* IrCoFeV (space group Pmmm, no. 47): r²SCAN 5d-projected electron count per Ir site in the occupied bands 8.1, occupied Ir 5d band centre relative to E_F -3.59 eV
* Zr6FeCl14 (space group Cmce, no. 64): r²SCAN+rVV10 ΔH_f -2.01 eV/atom
* C13H9Cl2NO3S (space group P-1): r²SCAN+rVV10 ΔH_f -0.20 eV/atom
* CrMn2Tl3Se6 (space group C2/m, no. 12): r²SCAN net spin moment 0.93 μB per atom